DFT results

1. shorted capacitor of wurtzite Al0.67Sc0.33N (0001) on Pt(111) and under Nb-ended NbN(111), 8 cation planes thick, ordered alloy with zigzag chains of the rarer cation, fcc Pt and rock-salt NbN strained to fit the film, abrupt single-domain model, polarized away from the top interface: HSE06 band edges on the r²SCAN+rVV10 line-up (remark: this method missed its lab check; the top electrode is strained by up to 5.0%) electron barrier (interface that the polarization points away from) 1.57 eV, electron barrier (interface that the polarization points toward) 2.59 eV, hole barrier (interface that the polarization points away from) 2.71 eV, hole barrier (interface that the polarization points toward) 1.69 eV
2. elementary step Si<sub>3</sub>H<sub>8</sub>(ads) + F(ads) → SiH<sub>3</sub>SiH<sub>2</sub>SiH<sub>2</sub>(ads) + HF(ads) on Si-terminated TaSi<sub>2</sub>(10-12) at a precoverage of 15.7 F nm⁻², 1.53 nm² surface supercell: harmonic transition-state theory on rev-vdW-DF2 (remark: this method missed its lab check on clean surfaces' barriers; the surface itself rearranges; the layer rearranges into a lower form than its reference; the layer has a lower arrangement that the search missed; the barrier may be far too high, as the path may not begin at the reactant's lowest pose; the layer rearranges into a higher form than its reference, and a lower one may exist; the search may have missed a lower arrangement of the layer; may include a further rebuilding of the surface) log10 of the backward rate constant in s⁻¹ (300 °C, per site at unit coverages) -4.2